DFT-r2SCAN run on NbMoGa (space group No. 107) finished: first-neighbor distance r(Nb–Mo) = 2.75 Å, first-neighbor distance r(Mo–Ga) = 2.77 Å
r2SCAN+rVV10 run on C9H14AgN5S3 (space group No. 176) finished: first-neighbor distance r(N–H) = 1.03 Å, first-neighbor distance r(C–H) = 1.09 Å, first-neighbor distance r(C–N) = 1.18 Å, first-neighbor distance r(C–S) = 1.64 Å, first-neighbor distance r(Ag–S) = 2.77 Å
r2SCAN+U run on Rb4MnF6 (space group No. 167) finished: first-neighbor distance r(Mn–F) = 2.14 Å, first-neighbor distance r(Rb–F) = 2.72 Å
DFT-r2SCAN run on V12Co3Ni (space group No. 47) finished: first-neighbor distance r(V–V) = 2.30 Å, first-neighbor distance r(V–Co) = 2.57 Å, first-neighbor distance r(V–Ni) = 2.59 Å
DFT-r2SCAN run on Ag2SeF6 (space group C2/m) finished: first-neighbor distance r(Se–F) = 1.94 Å, first-neighbor distance r(Ag–F) = 2.42 Å
DFT-r2SCAN run on Na6PdP2 (space group No. 166) finished: first-neighbor distance r(Pd–P) = 2.40 Å, first-neighbor distance r(Na–P) = 2.85 Å, first-neighbor distance r(Na–Na) = 2.93 Å
r2SCAN+rVV10 run on Ru(HF2)F4 (space group No. 2) finished: first-neighbor distance r(H–F) = 1.14 Å, first-neighbor distance r(Ru–F) = 1.84 Å
r2SCAN+rVV10 run on C18H10BF2N3 (space group No. 2) finished: first-neighbor distance r(C–H) = 1.08 Å, first-neighbor distance r(C–N) = 1.16 Å, first-neighbor distance r(C–C) = 1.37 Å, first-neighbor distance r(B–F) = 1.39 Å